- La3O4I (space group P4/mmm): HSE06 theoretical band gap 4.0 eV
- Tl2ZnF4 (space group C2/m): r²SCAN theoretical band gap 3.5 eV
- GaAlSb2 (space group I-42d): HSE06 theoretical band gap 1.4 eV
- Lu3InTe5 (space group P2_1/m): r2SCAN+rVV10 theoretical band gap 0.5 eV
- BaHF (space group Pnma): HSE06 theoretical band gap 5.0 eV
- Y2GeBr2 (space group R-3m): HSE06 theoretical band gap 0.6 eV
- La3Sc (space group Pm-3m): GGA-PBE theoretical band gap 0.0 eV
- BaCaYAlPo5 (space group Cmc21): r²SCAN theoretical band gap 1.2 eV
- CdIr2Se4 (space group Fd-3m): HSE06 theoretical band gap 1.6 eV
- LaLuO2Br2 (space group Pmma): DD-r2SCANH with spin-orbit coupling theoretical band gap 6.4 eV
- Sr8Mn8O21 (space group P2/m): r2SCANh theoretical band gap 1.9 eV
- SrBNCl2 (space group P321): GW (G0W0@r2SCAN) theoretical band gap 5.7 eV
- ThCBr (space group C2/m): r2SCAN+D4 theoretical band gap 0.0 eV
- corundum-type Mg4Ta2O9 (space group P-3c1): DD-r2SCANH with spin-orbit coupling theoretical band gap 7.3 eV
- KSn2H (space group P3m1): r2SCAN+rVV10 theoretical band gap 0.8 eV
- NaLi4Cl5 (space group R-3m): DD-RSH-CAM theoretical band gap 9.3 eV